Compound; Space group; Method; Result
K2Ba2Mg7Ga4F24; Fd-3m, cubic; a learned potential, Reuss's bound at 300 K, on a structure that the potential relaxed and DFT didn't; MLIP-predicted bulk modulus (Reuss average) at 300 K 60.2 GPa
UWO6; R-3, rhombohedral; HSE06 hybrid DFT; frequency of the highest optical mode at Γ calculated with the HSE06 hybrid functional, neglecting LO–TO splitting 1010 cm-1